Simulation summary

According to HSE03, SnGaTi₄ (P6̄m2) (remark: doubtful: the k-mesh, or the interpolation on it, may be too coarse) has a density of states within about 0.2 eV of the Fermi level of 0.654 states/eV per atom.
At the MS-PBEl level, Al₃Rh₂Ti (P4/mmm) (+0.75% isotropic strain within the (001) plane) shows a density of states within about 0.2 eV of the Fermi level of 0.392 states/eV per atom, an energy relative to the unstrained cell of 0.939 meV/atom and a mean in-plane stress, positive in tension of 1.748 GPa.
At the HSE06 level, L21 AlPd₂Zr shows a density of states within about 0.2 eV of the Fermi level of 0.544 states/eV per atom and a mean Fermi velocity of 4.937 10⁵ m/s.
According to LDA, AlPtMoW (F4̄3m) has a density of states within about 0.2 eV of the Fermi level of 0.765 states/eV per atom and a mean Fermi velocity of 3.347 10⁵ m/s.
According to r2SCAN, InCaSeS (R3m) (lattice fixed to that of CaYSeS) has a density of states within about 0.2 eV of the Fermi level of 0.707 states/eV per atom and a mean Fermi velocity of 2.272 10⁵ m/s.
According to HSE12s, ordered CaGa₀.₅Al₀.₅ (Cmcm) has a density of states within about 0.2 eV of the Fermi level of 0.461 states/eV per atom.
According to TPSS, AlCuNiZr (F4̄3m) (+0.75% isotropic strain within the (001) plane) has a density of states within about 0.2 eV of the Fermi level of 0.443 states/eV per atom, a mean Fermi velocity of 3.694 10⁵ m/s, an energy relative to the unstrained cell of 0.588 meV/atom and a mean in-plane stress, positive in tension of 1.250 GPa.
According to r2SCAN-L, AgIrRu₂ (Pmmm) has a density of states within about 0.2 eV of the Fermi level of 1.211 states/eV per atom and a mean Fermi velocity of 3.298 10⁵ m/s.
According to r2SCAN, ordered Sn₀.₄Si₀.₆ (Imm2) (P = 3 GPa) has a density of states within about 0.2 eV of the Fermi level of 0.056 states/eV per atom.
At the r2SCAN level, ZrAuIn (P63mc) shows a density of states within about 0.2 eV of the Fermi level of 0.272 states/eV per atom.
According to AM05, AgPdPtSb (F4̄3m) has a density of states within about 0.2 eV of the Fermi level of 0.398 states/eV per atom and a mean Fermi velocity of 7.293 10⁵ m/s.
According to LDA, ordered PbGe₀.₂₅Sn₀.₇₅ (Cmm2) (+2.4% strain applied along the [001] axis) has a density of states within about 0.2 eV of the Fermi level of 0.192 states/eV per atom, an energy relative to the unstrained cell of 1.917 meV/atom and a uniaxial stress, positive in tension of 0.701 GPa.
According to HSE06, Y2PdSn (Amm2) has a density of states within about 0.2 eV of the Fermi level of 0.427 states/eV per atom and a mean Fermi velocity of 4.214 10⁵ m/s.
At the WC level, NiLaSb (P6₃/mmc) shows a density of states within about 0.2 eV of the Fermi level of 0.501 states/eV per atom.
At the PBEsol level, YRhAu2 (I4/mmm) shows a density of states within about 0.2 eV of the Fermi level of 0.309 states/eV per atom, a mean Fermi velocity of 4.627 10⁵ m/s, a shear modulus (Hill average) of 57.89 GPa, a Young's modulus (Hill average) of 154.0 GPa, an elastic constant C11 of 201.7 GPa and an elastic constant C12 of 142.5 GPa.
According to MVS, AgNb₈ (I4/mmm) (+0.5% isotropic strain within the (001) plane) has a density of states within about 0.2 eV of the Fermi level of 0.940 states/eV per atom.